Calculated properties

At the r²SCAN level, Hf2Rb5Cl13 in C2/m shows a total magnetic moment per atom of 0.00 μB/atom. At the r²SCAN level, Li3KCs2Sb2 in R3m shows a total magnetic moment per atom of 0.00 μB/atom.